## AgAuPbO2 (space group C2/c)
MACE-MPA-0 (machine-learned potential) results
bulk modulus K: 40 GPa

## rhombohedral ordered Al0.5Ga0.5 (space group R-3m), -0.5% biaxial strain in the (0001) plane
OFR2 results
remark: doubtful: the k-mesh, or the interpolation on it, may be too coarse
atomic volume: 16 Å³ per atom

## monoclinic ordered PtS1.25Te0.75 (space group Pm)
HSE06+D3(BJ) results
remark: doubtful: it includes the strain energy of another functional's geometry
ΔEf: -0.4 eV/atom

## tetragonal RuCoCuAl (space group P4mm)
hybrid DFT (HSE06) results
remark: doubtful: the run may have ended in a false, metastable or unconverged electronic or spin state
total magnetic moment per atom: 0.6 μB per atom

## rhombohedral ordered PbSnSe0.25Te1.75 (space group R3m)
rSCAN results
calculated min. direct gap: 0.530 eV

## IrTi4Al5 (space group P4/mmm)
HISS results
calculated energy band gap: 0.0 eV

## Hg4ZnSeTe4 (space group R3m)
SevenNet-l3i5 (machine-learned potential) results
ΔEf: -0.2 eV/atom

## alpha-cristobalite-like CO2 (space group P41212)
vdW-DF-cx results
calculated min. direct gap: 6.609 eV